Simulation summary

When a rhombohedral DyTlTe2(01-12) slab (space group R-3m, rhombohedral) (outermost layer Te, subsurface TlDy, from the bulk band edges) is calculated with r²SCAN+rVV10 (remark: 4f levels left out), the electron affinity (EA) is 4.1 eV.
When an inverse spinel Ga2CuO4(001) slab (space group Imma, orthorhombic) (outermost layer half a layer of Ga, subsurface 2 O, from the bulk band edges) is calculated with r2SCAN, the electron affinity (EA) is 6.2 eV.
When the (010) surface of orthorhombic YF3 (space group Pnma) (ending in F over YF, from the bulk band edges) is calculated with HSE06, the electron affinity (EA) is 0.5 eV.
When a tetragonal AlGaCu2Te4(101) slab (space group I-42m, tetragonal) (outermost layer Ga, subsurface Te, from the bulk band edges) is calculated with r²SCAN+rVV10, the electron affinity (EA) is 4.4 eV.